First-principles data

ωB97X-D3(BJ) run on the reactant complex of the gas-phase protolysis Ti(N(CH3)2)2Cl2 + CH3OH → Ti(N(CH3)2)(CH3O)Cl2 + HN(CH3)2, singlet finished: r(Ti–N) of the scissile bond = 1.85 Å, Mayer bond index of the Ti-N bond that the reaction cleaves = 1.15, r(H–O) of the scissile bond = 0.97 Å, Mayer bond index of the H-O bond that the reaction cleaves = 0.93, Ti–O distance (bond formed in the reaction) = 2.33 Å, Mayer bond order of the new Ti–O bond made by the reaction = 0.26
B3LYP-D4/C-PCM run on earliest transition state on the aqueous HCl reaction path that cleaves the Ti-N bond of the oxidised Ti nitride surface cluster TiF3-NH2, 3 further explicit waters, etchant at 1 mol/L, its parts already together, a path on which the metal first binds the new group; at this point: Ti-Cl forms and H transfer finished: titanium–nitrogen separation along the bond to the leaving group = 2.190 Å, magnitude of the unstable-mode frequency = 91 cm⁻¹, r(Ti–Cl, forming) = 3.234 Å, attack angle relative to the bond to the leaving group = 78 degrees
B3LYP-D4/C-PCM run on second intermediate in the aqueous cleavage of the Ti-N bond of TiF3-NHTi(OH)3 (a cluster model of the oxidised surface of a nitride of Ti) by HF with H3O⁺, 3 further explicit waters, etchant at 1 mol/L, its parts already together, a path on which the metal first binds the new group; at this point: with the bond whole and a new group other than water on the metal finished: titanium–nitrogen separation along the bond to the leaving group = 2.054 Å, d(Ti–O) of the new bond = 2.186 Å, ∠(new bond, bond to LG) = 176 degrees